formula & system & method & remark & result \\
\hline
the aqueous cleavage of the As-O bond of As(OH)2-OAs(OH)2 (a cluster model of the native oxide of a III-V compound of As) by acid hydrolysis with H3O⁺ & 3 further explicit waters, etchant at 1 mol/L, associative path & ωB97M-V/SMD//B3LYP-D4 & this method missed its lab check; the change with temperature is unreliable; probably too high, as the hydronium must stay beside the bond & maximum Gibbs energy rise from the reactants or any minimum to a later transition state at 80 °C 68.1 kJ mol⁻¹; log10 of the Eyring rate constant per bond (s⁻¹) at 80 °C and 1 M etchant 2.8; maximum Gibbs energy rise from the reactants or any minimum to a later transition state at 160 °C 83.0 kJ mol⁻¹; log10 of the Eyring rate constant per bond (s⁻¹) at 160 °C and 1 M etchant 2.9 \\
CaBe2Ge2-type YIr2Si2 & crystal structure from r2SCAN & r²SCAN with spin–orbit coupling + Boltzmann transport with a constant mean free path & the same calculation in r2SCAN missed its lab check; so anisotropic that a polycrystal's value can lie far from the mean & apparent charge-carrier density from the modulus of the mean Hall constant at 295 K 16.3 ×10²² cm⁻³; Hall mobility at 295 K normalized to a 1 nm mean free path 0.237 cm²/Vs \\